{"formula": "CsLuZnTe3", "sg": "Cmcm, #63", "case": "start: r²SCAN", "xc": "derived from G0W0@r2SCAN", "calculated absolute difference between the G0W0 band gap and 2.3 eV [eV]": 0.35}
{"formula": "LiIn2PS2", "sg": "P-4m2, #115", "case": "start: r²SCAN", "xc": "derived from G0W0@r2SCAN", "calculated absolute difference between the G0W0 band gap and 2.3 eV [eV]": 0.00}